DFT results

| Compound | Symmetry | Theory | Result |
|---|---|---|---|
| BaSrC4 | P-1 | DFT-r2SCAN | mean Sr–neighbor distance (8 nearest neighbors) 2.905 angstrom |
| monoclinic Cu$_{3}$SrBa$_{2}$O$_{6}$ | C2/m, monoclinic | DFT-r2SCAN | mean Sr–neighbor distance (8 nearest neighbors) 2.658 angstrom; mean Ba–neighbor distance (8 nearest neighbors) 2.736 angstrom |